Computed values

wurtzite magnesium selenide, (10-10) surface, 14.6 Å thick / HSE06@PBE / IP 6.87 eV
SnSb2Te4, Bi substituting for Sb in a sheet, 1 in 8 / DFT (r2SCAN) / electron affinity χ 4.22 eV
ordered GaAs0.5Sb0.5 (No. 156), (11-20) surface, 8.4 Å thick / vdW-DF2 / electron affinity χ 4.04 eV
Hf2ZrS6 (No. 12) / DFT (PBEsol) / hole eff. mass (directional harmonic avg.) 0.618 m_0
SnGeSb2Te5 (No. 8), (010) surface, 6.1 Å thick / hybrid DFT (HSE06) / electron affinity χ 3.76 eV
alpha-tungsten disilicide, (001) surface, 7.8 Å thick / r²SCAN+SOC (remark: doubtful: it includes the strain energy of another functional's geometry) / γ_surf 2.62 J m⁻²
Sc3AlIn2N6 (No. 12), (100) surface, 14.1 Å thick / DFT-LDA / γ_surf 2.15 J m⁻²
Pb4SnS5 (No. 71), (010) surface, 8.7 Å thick / MACE-MPA-0 (machine-learned potential) / γ_surf 0.25 J m⁻²